Crystal  Space group  System  Theory  Result
Cs2HfTe6  R32  -  r²SCAN+rVV10  heat of formation -0.74 eV per atom
K2O2Zn  Ibam  -  r2SCAN  V/N 16.7 A^3/atom
Sc2Pt2In  P3m1  -  r2SCAN  heat of formation -1.11 eV per atom
FePtSn  Amm2  -  PBE  maximum magnetic moment on an individual atom 2.87 μ_B; Fermi-level spin polarization magnitude 49 %
IrMnO6Sr2  Cmc21  -  r2SCAN  maximum magnetic moment on an individual atom 2.46 μ_B; magnetization 0.19 T; E(lowest non-FM order) − E(FM) 30 meV per magnetic atom
F6Pb2Zn  Imm2  -  HSE06  calculated E_gap 5.97 eV
CuMnO5S  C2/c  -  r2SCAN  maximum magnetic moment on an individual atom 3.98 μ_B; magnetization 0.51 T; Fermi-level spin polarization magnitude 100 %; E(lowest non-FM order) − E(FM) 7 meV per magnetic atom
O2RbV  I-42d  -  PBE  V/N 17.4 A^3/atom
LaPtSb  F-43m  -  r2SCAN  crystallographic density D_x 9.46 g/cm^3; formation energy ΔE_cp relative to the most competing phases 43 meV atom⁻¹; cohesive energy of the solid 5.35 eV per atom
ordered Rb0.5Li0.5OsO3  P63/mcm  -  r2SCAN  heat of formation -1.44 eV per atom
As4O9F2  I4/m  -  r²SCAN+D4  magnetic moment 0.00 μB per atom
Br6Na3Sc  P21/c  -  r²SCAN+rVV10  magnetic moment 0.00 μB per atom
O12ScY7  R-3  -  r2SCAN  V/N 14.5 A^3/atom
Ba2PBr  R-3m  gap: G0W0, wavelength: 450, thickness: 500  G0W0 from r²SCAN  calculated G0W0 band gap used for the scissor correction of the spectrum 2.32 eV
BiBr5NbSe2  F222  -  r²SCAN+D4  V/N 32.2 A^3/atom
Bi3O6Y  R-3  -  r2SCAN  ε_∞ (r2SCAN) 5.10